{"formula": "(10-10) hexagonal CdTe surface", "case": "t_film = 16.2 Å", "xc": "AM05", "remark": "doubtful: it includes the strain energy of another functional's geometry", "E_surf [J/m²]": 0.20}
{"formula": "(11-20) ordered Zr0.5Ti0.5N surface", "sg": "P-6m2", "case": "t_film = 7.6 Å", "xc": "PBEsol", "E_surf [J/m²]": 2.80}
{"formula": "(11-20) ordered ZnS0.5Te0.5 surface", "sg": "P3m1", "case": "t_film = 8.1 Å", "xc": "PBEsol", "E_surf [J/m²]": 0.22}
{"formula": "(110) MgEu surface", "sg": "Pm-3m", "case": "t_film = 11.3 Å", "xc": "PW91", "remark": "doubtful: it includes the strain energy of another functional's geometry", "E_surf [J/m²]": 0.60}